Computed values

Formula & Space group & System & Functional & Remark & Energy of formation [eV] \\
\hline
CoNi3Ge2Si2 & Amm2 & neutral Si vacancy (10-fold site), 32-atom cell, from the pure elements & MACE-MPA-0 (machine-learned potential) & - & 1.25 \\
TiIrSi & P31m, no. 157 & neutral Si-site vacancy (next to 6 Ir and 3 Ti), 27-site supercell, all Δμ = 0 relative to the elemental phases & SevenNet-l3i5 (machine-learned potential) & - & 1.77 \\
Sn3Si4C3 & P1, no. 1 & neutral interstitial O atom, 30-site supercell, all Δμ = 0 relative to the elemental phases & HSE06 & doubtful: it includes the strain energy of another functional's geometry & -2.74 \\
BaSrAg2Zn2 & P-3m1, no. 164 & neutral Zn-site vacancy, 24-site supercell, all Δμ = 0 relative to the elemental phases & r2SCAN+SOC & - & 0.51 \\
In4Ga2P3As3 & P-4m2, no. 115 & neutral As-site vacancy (next to 4 In), 24-site supercell, all Δμ = 0 relative to the elemental phases & PBEsol & - & 2.28 \\
La2FeAlO6 & I4/m, no. 87 & neutral Al-site vacancy, 40-site supercell, all Δμ = 0 relative to the elemental phases & OFR2 & not the ground state; doubtful: it includes the strain energy of another functional's geometry & 6.27 \\
Sr2Cu4AlGe3 & P-4m2, no. 115 & neutral Cu-site vacancy (site 2 of 3), 30-site supercell, all Δμ = 0 relative to the elemental phases & r2SCAN & - & 1.09 \\
YIn6GaN8 & P-42m & neutral Y-on-In antisite (site 2 of 3), 32-atom cell, from the pure elements & HSE06 & doubtful: it includes the strain energy of another functional's geometry & -2.99 \\